Computed values

crystal, symmetry, method, result, observed
rhombohedral Sc2Co3Ni, #166, r2SCAN meta-GGA, crystallographic density D_x 6.59 g/cm³; signed distance to the hull of all other phases (positive above) -13 meV per atom; cohesion energy 4.82 eV per atom; total density of states (TDOS) at E_F 0.43 per eV per atom, -
tetragonal CsCl·2H2O, #99, r2SCAN+rVV10, crystallographic density D_x 2.86 g/cm³; signed distance to the hull of all other phases (positive above) 17 meV per atom; cohesion energy 3.51 eV per atom, -
tetragonal Mn2TaO6, #136, r2SCAN meta-GGA, crystallographic density D_x 6.92 g/cm³; cohesion energy 5.93 eV per atom; total density of states (TDOS) at E_F 0.173 per eV per atom, -
Na4Sn3S8, P-4, r2SCAN meta-GGA, crystallographic density D_x 2.80 g/cm³; signed distance to the hull of all other phases (positive above) 68 meV per atom; cohesion energy 3.37 eV per atom, "Na4Sn3S8 (monoclinic, C2/c): density = 3.23 g/cm³"